At the SCAN+rVV10 level, Mg2Pb8S5Se4Te [Amm2] shows a direction-averaged hole mass mh (harmonic mean) of 0.193 m_0. At the PBEsol level, Ba3La3As2PSe3 [Cm] shows a direction-averaged hole mass mh (harmonic mean) of 0.494 m_0, an isotropic shear modulus μ (Hill approximation) of 30.80 GPa, a polycrystalline Young's modulus (Hill) of 77.44 GPa, a highest Γ-point phonon frequency of the simulation cell of 208.1 cm-1, a mixing energy relative to BaLaPSe and BaLaAsSe in the R3m structure of 0.644 meV/atom and a Poisson's ratio (Hill) of 0.257. At the WC level, AuI2Rb3 [I4/mmm] (remark: doubtful) shows a direction-averaged hole mass mh (harmonic mean) of 1.940 m_0. According to r2SCAN, AgLi2NaRb4Te4 [I-42m] (remark: doubtful) has a direction-averaged hole mass mh (harmonic mean) of 0.894 m_0. At the PBEsol+U level, CdSTe2Zn2 [Imm2] shows a direction-averaged hole mass mh (harmonic mean) of 0.212 m_0. According to mBJ, O8SnTiZr2 [C222] (remark: doubtful) has a direction-averaged hole mass mh (harmonic mean) of 5.091 m_0. According to r2SCAN+D4, SrBiO2Cl [P21/m] has a direction-averaged hole mass mh (harmonic mean) of 1.627 m_0. At the LDA level, CdH3I3S [P1] (remark: doubtful) shows a direction-averaged hole mass mh (harmonic mean) of 0.898 m_0. According to LDA, Cl6CsSnY [P312] (remark: doubtful) has a direction-averaged hole mass mh (harmonic mean) of 5.329 m_0. At the r2SCAN+D3(BJ) level, a sheet of AlIn2Se3 [P1] (2 layers) (remark: doubtful) shows a direction-averaged hole mass mh (harmonic mean) of 3.659 m_0. At the rVV10 level, S7SeZr4 [Cm] shows a direction-averaged hole mass mh (harmonic mean) of 0.639 m_0, an isotropic shear modulus μ (Hill approximation) of 23.80 GPa, a polycrystalline Young's modulus (Hill) of 59.08 GPa and a Poisson's ratio (Hill) of 0.241. According to TM, Li2MgSe4Zr [P2/m] has a direction-averaged hole mass mh (harmonic mean) of 0.435 m_0. According to r2SCAN+D3(BJ), InSbO3 [R-3] has a direction-averaged hole mass mh (harmonic mean) of 2.101 m_0. According to PBEsol, Br5ClPdTl2 [I4mm] (remark: doubtful: the gap is so narrow that the bands may be inverted) has a direction-averaged hole mass mh (harmonic mean) of 0.985 m_0. According to TASK, H2O6P2Zr [P-3] (remark: doubtful) has a direction-averaged hole mass mh (harmonic mean) of 3.095 m_0. According to mBJ, AuBS2 [P21] has a direction-averaged hole mass mh (harmonic mean) of 0.735 m_0.